Calculated properties

[r2SCAN+rVV10 on rescaled r2SCAN geometries] OsAl [Pm-3m, no. 221], bound H–vacancy pair, with the vacancy on the Al site,, H coordinated by 1 Os and 3 Al, one Os atom displaced from its own site onto the Al sublattice (remark: not checked against measurements; the lone vacancy reconstructs, with one Os atom moved from its own site to a site of Al): binding energy of interstitial hydrogen to the vacancy excluding ZPE (positive for attraction) = 0.89 eV, zero-point-corrected vacancy binding energy E_bind of interstitial H (ZPE from r2SCAN, positive when binding is favorable) = 0.94 eV
[r2SCAN+rVV10 on rescaled r2SCAN geometries] TaN [P-62m, no. 189], bound H–vacancy pair, with the vacancy on the N site,, H coordination: 5 Ta + 2 N (remark: not checked against measurements): binding energy of interstitial hydrogen to the vacancy excluding ZPE (positive for attraction) = 0.73 eV, zero-point-corrected vacancy binding energy E_bind of interstitial H (ZPE from r2SCAN, positive when binding is favorable) = 0.79 eV